First-principles data

AlB$_{3}$AsSb$_{3}$ (Pmm2, orthorhombic) by r2SCAN (remark: without LO-TO splitting) → highest optical phonon frequency at Γ 605 1/cm